MoSn2 [I4/mcm, tetragonal] by HSEsol+SOC → electronic DOS in a window of about ±0.2 eV centered on the Fermi energy 0.266 states/eV per atom